[RPBE] ZrTcP (P-62m), (11-21) surface: barrier to splitting gaseous N2 in RPBE = 0.40 eV, barrier to splitting adsorbed N2 in RPBE = 0.87 eV, transition-state energy for splitting N2 in RPBE = 0.40 eV, adsorption energy of whole N2 in RPBE = -0.48 eV, energy of N2's fragments side by side in RPBE = -1.22 eV
[GGA-PBE] α-thorium disilicide: formation energy = -0.61 eV/atom [experiment: formation enthalpy = -42 kcal/mol, or -0.607 eV/atom (Cc (tetragonal, α), 298 K)]
[r²SCAN with independent particles and HSE06's gap] Al3BC3 (P63/mmc), gap: HSE06, wavelength: 589, thickness: 500: spread of the onset of absorption between polarisations = 0.44 eV, absorption coefficient at 589 nm = 0.00 per μm, limiting solar efficiency of a film 500 nm thick = 0.5 %, electronic permittivity by independent particles = 5.91, Abbe number = 19.5
[the study of a defect (r²SCAN, against HSE06's band edges)] Bi5Li3I12 (R3), H at an interstitial site (H(i)): defect's formation energy in mid-gap, under the growth that favours it = 1.81 eV
[r²SCAN+rVV10] ReO3F (rhenium trioxyfluoride) (Cmc21): magnetic moment = 0.00 μB/atom
[r²SCAN with spin-orbit coupling] HgAl2O7B2 (R32): spin splitting at the valence edge in r2SCAN = 4 meV, Rashba coefficient of the valence edge in r2SCAN = 0.09 eV Å, spin splitting at the conduction edge in r2SCAN = 0.000 meV, Rashba coefficient of the conduction edge in r2SCAN = 0.00 eV Å, valley splitting of the valence edge in r2SCAN = 0.000 meV
[r²SCAN] 10^17.8 cm⁻³ Be-doped GaAs from growth at 850 °C and anion share 1: log10 of the holes per cm³ = 17.73, supersaturation = -0.966 eV
[the study of a defect (r²SCAN+rVV10, against HSE06's band edges)] BeCuBr3 (Pmna), Se on the Br site (Se(Br)): defect's formation energy in mid-gap, under the growth that favours it = 0.00 eV, peak energy of the acceptor's emission = 1.63 eV, defect's classical barrier to capture = 3.20 eV
[r²SCAN] Ca/H/2-layer ZnS/GaP(110) heterostructure: electron barrier = 0.291 eV
[r²SCAN+rVV10] Th2BiSb3 (P-4m2): volume = 30.1 Å³/atom
[r²SCAN] NiYP(112) surface (I41md): adsorption energy of whole CH4 in r2SCAN = -0.16 eV, energy of CH4's fragments side by side in r2SCAN = -0.14 eV
[r²SCAN] Zn6Ba3Si4TeO20 (C2/m): volume = 13.2 Å³/atom